Calculated properties

We ran RPBE on O at the Σ5 [001] symmetric tilt grain boundary with (310) boundary plane in fcc Al (0.99 solute atoms/nm²) (remark: the same calculation in r2SCAN missed its lab check) and found that its E_seg at the most stable site (reference: most stable site in bulk Al, negative = bound) is -0.13 eV.